Simulation summary

Q: What does PET-OMat-S (machine-learned potential) give for Hf₂Pd₃Ag (P4mm, no. 99) (under uniaxial strain of +1% in the [001] direction, other dimensions fixed) (remark: without LO-TO splitting)?
A: The top optical phonon is 173 cm⁻¹.

Task: estimate the DFT (r2SCAN) result for Gd₃CuO₆ (P-1, no. 2) (remark: without LO-TO splitting).
Answer: top optical phonon 633 cm⁻¹